r2SCAN+SOC run on strontium copper zirconium selenide Sr2Cu2ZrSe5 in C2/m, No. 12, neutral V_Cu center, 30 atoms per supercell, pure elements as reference (remark: doubtful: it includes the strain energy of another functional's geometry) finished: formation energy E_f = 0.54 eV
r²SCAN run on Cd2Zn5S6Te in R3m, neutral Cu interstitial, 42-atom cell, from the pure elements finished: formation energy E_f = 2.51 eV
PBEsol+D3(BJ) run on NaBa4B3N6 in Im-3m, No. 229, neutral N_i center, 28 atoms per supercell, pure elements as reference (remark: doubtful: it includes the strain energy of another functional's geometry) finished: formation energy E_f = 1.86 eV
HSE06 run on lanthanum yttrium arsenide LaY3As4 in Cmmm, No. 65, neutral Y_La center, 32 atoms per supercell, pure elements as reference (remark: doubtful: it includes the strain energy of another functional's geometry) finished: formation energy E_f = -0.03 eV
PBEsol+D3 run on cesium rubidium cadmium phosphide CsRbCd2P2 in P-3m1, No. 164, neutral Cd_P center, 24 atoms per supercell, pure elements as reference (remark: doubtful: it includes the strain energy of another functional's geometry) finished: formation energy E_f = 2.13 eV
PET-OMAD-S (machine-learned potential) run on ZrTiGeSi3 in C2221, No. 20, neutral V_Zr center, 36 atoms per supercell, pure elements as reference finished: formation energy E_f = 3.74 eV
SCAN+rVV10 run on potassium tantalum niobium oxide K4Ta3NbO12 in Im-3m, No. 229, neutral Nb_Ta center, 40 atoms per supercell, pure elements as reference finished: formation energy E_f = 0.49 eV
PBEsol run on titanium niobium aluminum carbide Ti3Nb2Al2C3 in R-3m, No. 166, neutral V_Ti center (6-fold site), 40 atoms per supercell, pure elements as reference finished: formation energy E_f = 7.03 eV
LDA run on Ga6Al2NP7 in Pm, No. 6, neutral V_Ga center (site 6 of 6), 32 atoms per supercell, pure elements as reference (remark: doubtful: it includes the strain energy of another functional's geometry) finished: formation energy E_f = 4.54 eV
PBEsol run on strontium silver bismuth selenide SrAgBiSe3 in P21/m, No. 11, neutral V_Bi center, 24 atoms per supercell, pure elements as reference finished: formation energy E_f = 3.26 eV
HSE06 run on titanium silicide Ti2Si3 in P63/mmc, No. 194, neutral V_Ti center, Si-rich limit, 40-atom supercell (remark: doubtful: it includes the strain energy of another functional's geometry) finished: formation energy E_f = 2.29 eV
PBEsol run on Hf2ZrS2Se4, neutral S_Se center (next to 2 Hf and 1 Zr) in a sheet, 27 atoms per supercell, pure elements as reference finished: formation energy E_f = -0.40 eV
PBEsol run on Si7C5 in Pm, No. 6, neutral V_C center (site 1 of 5), Si-rich limit, 48-atom supercell finished: formation energy E_f = 1.82 eV
PBEsol run on intermetallic Mg2AuIn in P4/mmm, No. 123, neutral V_Au center, 32 atoms per supercell, pure elements as reference finished: formation energy E_f = 1.08 eV
r²SCAN run on intermetallic Pd3Cu3Sn2 in Pmm2, No. 25, neutral Pd_Cu center (site 1 of 2), 32 atoms per supercell, pure elements as reference finished: formation energy E_f = -0.67 eV
r2SCAN+D3(BJ) run on magnesium tin zinc oxide MgSn3Zn2O6 in Cm, No. 8, neutral V_Sn center (site 3 of 3), 24 atoms per supercell, pure elements as reference finished: formation energy E_f = 4.56 eV
HSE06 run on In3Al2NP4 in Cm, No. 8, neutral V_P center (next to 2 Al and 2 In), 30 atoms per supercell, pure elements as reference (remark: doubtful: it includes the strain energy of another functional's geometry) finished: formation energy E_f = 3.11 eV
HSE06 run on BaLaNiBiO6 in Cm, No. 8, neutral V_O center (site 3 of 4), 30 atoms per supercell, pure elements as reference (remark: doubtful: it includes the strain energy of another functional's geometry) finished: formation energy E_f = -2.74 eV
PBEsol run on cobalt nickel germanide CoNiGe in Pmc21, No. 26, neutral V_Ni center (next to 4 Co, 5 Ge and 4 Ni), 24 atoms per supercell, pure elements as reference finished: formation energy E_f = 0.61 eV
HSE06 run on intermetallic WMo5Al2 in P-4m2, No. 115, neutral Mo_Al center, 32 atoms per supercell, pure elements as reference (remark: doubtful: it includes the strain energy of another functional's geometry) finished: formation energy E_f = 1.99 eV
PBEsol run on lanthanum lutetium aluminum oxide LaLuAl2O6 in Imm2, No. 44, neutral Lu_La center, 40 atoms per supercell, pure elements as reference finished: formation energy E_f = 0.44 eV
MACE-MPA-0 (machine-learned potential) run on intermetallic W2CoPt in I4/mmm, No. 139, neutral Co_W center, 36 atoms per supercell, pure elements as reference finished: formation energy E_f = 0.13 eV
r2SCAN+SOC run on intermetallic Pt2CuIn in I4/mmm, No. 139, neutral Cu_Pt center, 32 atoms per supercell, pure elements as reference finished: formation energy E_f = 0.70 eV
r2SCAN+D3(BJ) run on tantalum niobium tungsten sulfide TaNbW2S8 in P-6m2, No. 187, neutral V_Ta center, 48 atoms per supercell, pure elements as reference finished: formation energy E_f = 5.80 eV
r2SCAN+rVV10 run on tin bismuth selenide SnBiSe in P3m1, No. 156, neutral V_Bi center (next to 3 Bi and 3 Se), 24 atoms per supercell, pure elements as reference finished: formation energy E_f = 1.32 eV
LDA run on intermetallic Ca5AuZn4 in P4/mmm, No. 123, neutral V_Zn center (site 1 of 2), 40 atoms per supercell, pure elements as reference (remark: doubtful: it includes the strain energy of another functional's geometry) finished: formation energy E_f = 0.72 eV
r2SCAN+SOC run on yttrium iridium telluride Y4IrTe3 in Cmmm, No. 65, neutral Y_Te center (site 1 of 2), 32 atoms per supercell, pure elements as reference (remark: doubtful: it includes the strain energy of another functional's geometry) finished: formation energy E_f = 5.44 eV
r²SCAN run on intermetallic YbCu4Al8 in Immm, No. 71, neutral Yb_Al center (14-fold site), 26 atoms per supercell, pure elements as reference finished: formation energy E_f = 0.95 eV
r2SCAN+rVV10 run on TiMo3S6Se2 in Pm, No. 6, neutral Ti_Mo center (site 3 of 3), 24 atoms per supercell, pure elements as reference finished: formation energy E_f = -0.46 eV
PBEsol run on Ti6NO2 in P-31m, neutral O vacancy, 27-atom cell, from the pure elements finished: formation energy E_f = 5.67 eV
r2SCAN+SOC run on intermetallic Y2Zn2In in P4/mbm, No. 127, neutral In_Y center, 30 atoms per supercell, pure elements as reference (remark: doubtful: it includes the strain energy of another functional's geometry) finished: formation energy E_f = 1.20 eV
r²SCAN run on Zr3Co4Ge2Si2 in Immm, No. 71, neutral V_Zr center (12-fold site), 33 atoms per supercell, pure elements as reference finished: formation energy E_f = 4.50 eV